Computed values

- bare Si(100)-p(2×2) surface with asymmetric dimers, one impact of a neutral 50 eV Ar atom, incident at 75° from the normal, on a line that passes 1.56 Å from Si at the top and 1.55 Å from Si 0.7 Å below the top, slab at 0 K, depths below the host's highest atom, negative above it: r2SCAN molecular dynamics (remark: one trajectory, not a mean) ΔE_pot at 0.8 fs 0.00 eV, ΔE_pot at 5 fs 0.00 eV, ΔE_pot at 9.2 fs -0.01 eV, ΔE_pot at 13.4 fs -0.03 eV, ΔE_pot at 17.6 fs -0.04 eV, ΔE_pot at 21.7 fs 0.03 eV